{"formula": "Hf2Pt2Co2ZnGa", "sg": "P-4m2", "case": "uniaxially strained by +2.25% along [110], zero transverse strain", "xc": "TM", "density of states within about 0.2 eV of the Fermi level [states/eV per atom]": 0.279, "spin polarisation near the Fermi level [%]": 77.10, "largest spin moment on one atom [μB]": 1.393}
{"formula": "Cu3SbTe4", "sg": "I-42m", "case": "biaxial ε_∥ = +1%, (001) plane", "xc": "DFT-HSE06", "theoretical band gap [eV]": 0.0}
{"formula": "ZnPb3Se2Te2", "sg": "Cmmm", "xc": "GFN1-xTB (tight binding)", "shear modulus (Hill average) [GPa]": 26.95, "Young's modulus (Hill average) [GPa]": 72.38, "Poisson's ratio (Hill average)": 0.343, "longitudinal speed of sound in a polycrystal [km/s]": 3.659, "transverse speed of sound in a polycrystal [km/s]": 1.788, "elastic Debye temperature [K]": 199.1}
{"formula": "Rb2K2ZnBi2", "sg": "R-3m", "xc": "DFT-HSE06", "formation energy [eV per atom]": -0.4}
{"formula": "RuCo6", "sg": "C2/m", "case": "biaxial ε_∥ = +0.5%, (100) plane", "xc": "DFT-PBEsol", "remark": "doubtful", "magnetic moment [μB per atom]": 1.3}
{"formula": "CaCrNiAs2", "sg": "I-4m2", "case": "parallel spins", "xc": "DFT (LDA)", "magnetic moment [μB per atom]": 0.2}
{"formula": "ordered Si0.5Ge2.5N4", "sg": "Pm", "xc": "GW (G₀W₀@r2SCAN)", "theoretical band gap [eV]": 4.6}
{"formula": "In4Al3NAs6", "sg": "R3m", "xc": "DFT-PBEsol", "formation energy [eV per atom]": -0.2}